DFT results

* Cs<sub>2</sub>LiTbCl<sub>6</sub> in No. 225: a photodiode's simulation (drift-diffusion, with HSE06's gap and AMSET on r2SCAN's bands) (remark: for evenly absorbed light, since the calculation absorbs none) J<sub>sat</sub> 2765.8 A/cm²
* Tl2CeCu2Se4 in C2/m: a photodiode's simulation (drift-diffusion, with HSE06's gap and carriers and r2SCAN's spectrum) (remark: for evenly absorbed light, since the calculation absorbs none) J<sub>sat</sub> 0.6 A/cm²